Calculated properties

* Sr3Ta6Si4O26 (space group P-62m): HSE06 calculated Eg^dir 4.70 eV, calculated energy gap including spin-orbit interaction 4.67 eV, density 5.87 g/cc, energy above the convex hull of competing phases 4 meV atom⁻¹
* LiBeAs (space group P4/nmm): r2SCANh calculated Eg^dir 2.18 eV, calculated energy gap including spin-orbit interaction 1.72 eV, density 3.49 g/cc, energy above the convex hull of competing phases -116 meV atom⁻¹ [expt.: density 3.41 g/cm³ (ZrSiS type, single crystal)]